Calculated properties

We ran r2SCAN+rVV10 on Ba7InBi2O2 in I4/mmm and found that its total magnetic moment per atom is 0.00 μ_B/atom.
When As2MnW in Pmn2_1 is calculated with r2SCAN, the total magnetic moment per atom is 0.77 μ_B/atom.
When Na3NpO6Sr2 in C2/m is calculated with r2SCAN, the total magnetic moment per atom is 0.17 μ_B/atom.
When Fe4PdPt3 in Pmmm is calculated with r2SCAN, the total magnetic moment per atom is 1.78 μ_B/atom.
When Nb3WCr8 in P3m1 is calculated with r2SCAN, the total magnetic moment per atom is 0.00 μ_B/atom.
When YFe2Si2 in I4/mmm is calculated with r2SCAN, the total magnetic moment per atom is 1.00 μ_B/atom.
We ran r2SCAN+U+rVV10 on Li2Ni(CO3)2·4H2O in P21/c and found that its total magnetic moment per atom is 0.09 μ_B/atom.
We ran r2SCAN on MnN3Y2 in Immm and found that its total magnetic moment per atom is 0.00 μ_B/atom.
We ran r2SCAN on Cs2ZnPdF6 in Fm-3m and found that its total magnetic moment per atom is 0.00 μ_B/atom.
When CaNbO6Sr2 in P2_1/c is calculated with r2SCAN, the total magnetic moment per atom is 0.10 μ_B/atom.
We ran r2SCAN+rVV10 on BiMo2O7(O3) in P21/m and found that its total magnetic moment per atom is 0.08 μ_B/atom.
When La3Zn4Al2 in C2/m is calculated with r2SCAN, the total magnetic moment per atom is 0.15 μ_B/atom.
We ran r2SCAN on Mn2Rh3Ti in P4/mmm and found that its total magnetic moment per atom is 0.00 μ_B/atom.
We ran r2SCAN on Ba2Mn2S5 in C2/m and found that its total magnetic moment per atom is 0.00 μ_B/atom.
We ran r2SCAN on Al3LaO12Sr3Ta in Amm2 and found that its total magnetic moment per atom is 0.05 μ_B/atom.
We ran r2SCAN on Co2Ni3Pt in R-3m and found that its total magnetic moment per atom is 1.09 μ_B/atom.
We ran r2SCAN+rVV10 on PtSb4U2 in P-4m2 and found that its total magnetic moment per atom is 0.00 μ_B/atom.
When RbLiReBr6 in P-31c is calculated with r2SCAN+rVV10, the total magnetic moment per atom is 0.00 μ_B/atom.
We ran r2SCAN+rVV10 on TeY2Zn in Cmcm and found that its total magnetic moment per atom is 0.11 μ_B/atom.
We ran r2SCAN on CsHfNiS3 in P-1 and found that its total magnetic moment per atom is 0.00 μ_B/atom.
When GeVO4 in I41md is calculated with r2SCAN+U, the total magnetic moment per atom is 0.00 μ_B/atom.
When C4O2Ti9 in P-3c1 is calculated with r2SCAN, the total magnetic moment per atom is 0.05 μ_B/atom.
When Ag2AlF6 in P2_1/c is calculated with r2SCAN, the total magnetic moment per atom is 0.11 μ_B/atom.
When MoSi6V2 in C222 is calculated with r2SCAN, the total magnetic moment per atom is 0.00 μ_B/atom.